At the PBEsol level, the (110) facet of MnFe$_{2}$CoPt$_{2}$ in P4mm (3.7 Å film) shows an average nearest-neighbour interatomic distance of 2.475 angstrom, a height difference between the highest and lowest nuclei in the film of 2.064 angstrom and a minimum nearest-neighbour distance of 2.362 angstrom.
At the HSE06+D3 level, a sheet of GeSbSe in C2/m (1 layer) shows an average nearest-neighbour interatomic distance of 2.476 angstrom, a thickness excluding van der Waals radii of 3.369 angstrom, a unit-cell edge length a of 4.130 angstrom and a unit cell dimension b of 7.149 angstrom.
According to PBEsol, a (100) film of Sc2Zn2Sn (about 10 Å thick (on the ordered crystal's own axes), with Hf for the outermost Sc) has an average nearest-neighbour interatomic distance of 2.654 angstrom, a thickness excluding van der Waals radii of 9.024 angstrom and a nearest-neighbour distance from a substitution site to the rest of the slab of 2.732 angstrom.
At the HSE06 level, the (11$\bar{2}$0) facet of TlCdInBr$_{6}$ in P312 (10.5 Å film) shows an average nearest-neighbour interatomic distance of 2.688 angstrom, a height difference between the highest and lowest nuclei in the film of 10.83 angstrom and a minimum nearest-neighbour distance of 2.537 angstrom.
At the HSE06 level, the (010) facet of MgCdSeTe in Cc (17.6 Å film) shows an average nearest-neighbour interatomic distance of 2.638 angstrom, a height difference between the highest and lowest nuclei in the film of 16.08 angstrom and a minimum nearest-neighbour distance of 2.513 angstrom.
At the r2SCAN level, the (100) facet of Fe$_{5}$Co$_{4}$Ge in C2/m (11.5 Å film) shows an average nearest-neighbour interatomic distance of 2.412 angstrom, a height difference between the highest and lowest nuclei in the film of 10.33 angstrom and a minimum nearest-neighbour distance of 2.374 angstrom.
According to HSE06, the (110) facet of HgZnSe$_{2}$ in I$\bar{4}$2d (8.3 Å film) has an average nearest-neighbour interatomic distance of 2.469 angstrom, a height difference between the highest and lowest nuclei in the film of 6.925 angstrom and a minimum nearest-neighbour distance of 2.394 angstrom.
At the r2SCAN level, the (110) facet of Ba$_{2}$SrCa in F$\bar{4}$3m (9.9 Å film) shows an average nearest-neighbour interatomic distance of 4.044 angstrom, a height difference between the highest and lowest nuclei in the film of 6.915 angstrom and a minimum nearest-neighbour distance of 3.942 angstrom.